First-principles data

rock-salt SnS (space group Fm-3m), on the lattice of PbS | DFT-r2SCAN | longitudinal sound speed in the polycrystalline material: 4.136 km/s | v$_t$ (polycrystal): 2.487 km/s | elastic-constant Debye temperature T$_D$: 274.9 K; vs expt.: unstrained SnS (Pnma): longitudinal speed of sound 3715 m/s (ultrasonic pulse echo), transverse speed of sound 1701 m/s (ultrasonic pulse echo), Debye temperature 198 K (from elastic constants, ultrasonic pulse echo)
rock-salt LaAs | DFT-r2SCAN | longitudinal sound speed in the polycrystalline material: 4.642 km/s | v$_t$ (polycrystal): 2.718 km/s | elastic-constant Debye temperature T$_D$: 289.5 K
Co$_8$CN (space group Fm$\bar{3}$m, cubic) | MACE-MPA-0 (machine-learned potential) | longitudinal sound speed in the polycrystalline material: 6.455 km/s | v$_t$ (polycrystal): 3.596 km/s | elastic-constant Debye temperature T$_D$: 552.0 K
Al5ZnO8 (space group F-43m) | MACE-MPA-0 (machine-learned potential) | longitudinal sound speed in the polycrystalline material: 9.094 km/s | v$_t$ (polycrystal): 4.932 km/s | elastic-constant Debye temperature T$_D$: 773.4 K
L12 TaCo3 (space group Pm-3m) | EAM (force field) | longitudinal sound speed in the polycrystalline material: 5.265 km/s | v$_t$ (polycrystal): 2.599 km/s | elastic-constant Debye temperature T$_D$: 376.0 K
B2 YIr (space group Pm$\bar{3}$m, cubic) | SevenNet-0 (machine-learned potential) | longitudinal sound speed in the polycrystalline material: 3.788 km/s | v$_t$ (polycrystal): 1.615 km/s | elastic-constant Debye temperature T$_D$: 199.2 K
NaOH (space group Pbcm, orthorhombic) | DFT-PBEsol (remark: doubtful) | longitudinal sound speed in the polycrystalline material: 5.313 km/s
cubic ZrO$_2$ (space group Fm$\bar{3}$m, cubic) | MACE-MPA-0 (machine-learned potential) | longitudinal sound speed in the polycrystalline material: 7.555 km/s | v$_t$ (polycrystal): 3.707 km/s | elastic-constant Debye temperature T$_D$: 550.1 K; vs expt.: ZrO2 (phase not stated): longitudinal speed of sound 7020 m/s (ceramic, sample density 5.70 g/cm3), transverse speed of sound 3660 m/s (ceramic, sample density 5.70 g/cm3)
Pt3Cd (space group Pm-3m) | PET-MAD-S 1.6 (machine-learned potential) | longitudinal sound speed in the polycrystalline material: 3.722 km/s | v$_t$ (polycrystal): 1.693 km/s | elastic-constant Debye temperature T$_D$: 225.0 K
Al2AsSb (space group Pmn21) | DFT-PBEsol | longitudinal sound speed in the polycrystalline material: 5.145 km/s | v$_t$ (polycrystal): 2.885 km/s | elastic-constant Debye temperature T$_D$: 322.9 K
TaMo (space group Pm$\bar{3}$m, cubic) | SevenNet-0 (machine-learned potential) | longitudinal sound speed in the polycrystalline material: 4.636 km/s | v$_t$ (polycrystal): 1.763 km/s | elastic-constant Debye temperature T$_D$: 231.9 K
InB$_3$P$_4$ (space group P$\bar{4}$3m, cubic), constrained to the GaB$_3$P$_4$ lattice | DFT-PBE (remark: doubtful) | longitudinal sound speed in the polycrystalline material: 8.065 km/s | v$_t$ (polycrystal): 4.405 km/s | elastic-constant Debye temperature T$_D$: 609.7 K